Calculations on the band of the symmetric Si-Cl stretch of Cl bonded to Si (mixed with the motion of the slab's own bonds; Si-Si stretch of Si bonded to three Cl and Si; one mode per cell) at the reacting site after the step SiCl2(g) + Cl* → SiCl3* (at a surface Si atom) on Cl-terminated Si(001)-(2×1) (2.4 nm² per periodic cell) with DFT-PBEsol (remark: not checked against measurements; the product may have lower forms; less sure, as it couples to atoms that were held) yield a per-cell infrared absorption intensity for light polarized normal to the surface of 2.5 km/mol.